pachnolite (NaCaAlF6·H2O): theory against experiment

Density
- experiment: 3.008 g/cm³ (pachnolite, single crystal)
- calculated, DFT-r2SCAN: 3.01 g/cm³